DFT results

Q: What does RPBE at r²SCAN's lattice give for the B-S pair (B_Si–S_C) in 4H-SiC (4H polytype, charge +1, Cs symmetry, atom: the defect's B, with 3 C and 1 S as neighbours)?
A: The Einstein frequency along the stiffest axis (all other atoms fixed) is 703 1/cm.